First-principles data

At the SevenNet-0 (machine-learned potential) level, Si2Sr3Zn4 (C2/m) (+0.75% biaxial strain in the (001) plane) shows an energy relative to the unstrained cell of 0.547 meV/atom and a mean in-plane stress, positive in tension of 0.464 GPa.
At the r2SCAN+rVV10 level, C6H2F2N2O (P212121) shows a mean electron effective mass of 4.15 electron masses.
According to r2SCAN, MnP-type MoAs (Pnma) has a lattice constant a of 6.038 Å, a lattice constant b of 3.380 Å, a lattice constant c of 6.373 Å, a density of 8.724 g/cm³, a mean distance to the nearest neighbour of 2.538 Å and a shortest distance from As to its first shell of neighbours of 2.538 Å.
According to HSE06, MnCdS2 (P-4m2) (on the lattice of MnCoS2) has a net magnetic moment of 1.25 μB per atom.
According to BEEF-vdW, Cd2Ga2O5 (R3m) (+1.8% shear strain between [0001] and [11-20]) has a calculated band gap of 0.00 eV.
According to PBEsol, CoPt3 (P4/nmm) has a calculated band gap of 0.00 eV.
According to SevenNet-l3i5 (machine-learned potential), NiRh8 (I4/mmm) has a lowest optical phonon at the zone centre (negative if imaginary) of 110.1 cm⁻¹.
According to PBEsol, AuI6Na (P-1) has a lowest optical phonon at the zone centre (negative if imaginary) of 21.63 cm⁻¹.
According to r2SCAN+rVV10, Si7C6Ge (R3m) has a formation energy of -0.14 eV per atom.
According to TASK, HfNO2Y (I2_12_12_1) (at 10 GPa) has a calculated smallest direct gap of 4.238 eV.
According to PBEsol, ordered Ba1.5Sr1.25Ca0.25Mg (C2/m) (+1% biaxial strain in the (010) plane) (remark: doubtful) has an energy relative to the unstrained cell of 0.679 meV/atom.
According to r2SCAN+SOC, CMoNbSn (P-3m1) (remark: doubtful: it includes the strain energy of another functional's geometry) has a formation energy of -0.25 eV per atom.
According to PBEsol, MnIrCoSn (F-43m) has an elastic constant C12 of 184.9 GPa, an elastic constant C44 of 107.3 GPa, a largest spin moment on one atom of 3.402 μB, a Poisson's ratio (Hill average) of 0.353, a longitudinal speed of sound in a polycrystal of 4.904 km/s and a transverse speed of sound in a polycrystal of 2.338 km/s.
According to HSE06+D3, C16H11BrO (P2_1/c) (at 1.5 GPa) has a longest distance from O to its first shell of neighbours of 1.214 Å and a change in volume of -9.793 %.
According to r2SCAN, AgCuGeTe4Zn (I-4) (-1% biaxial strain in the (001) plane) has a density of states within about 0.2 eV of the Fermi level of 0.065 states/eV per atom, an energy relative to the unstrained cell of 1.058 meV/atom and a mean in-plane stress, positive in tension of -0.584 GPa.
According to GW (G0W0 from r2SCAN), bismuth tetroxide (C2/c) has a calculated smallest direct gap of 2.487 eV. In the lab, BiO2 (C2/c) shows an optical gap of 2.0 eV (monoclinic, powder, UV-Vis diffuse reflectance).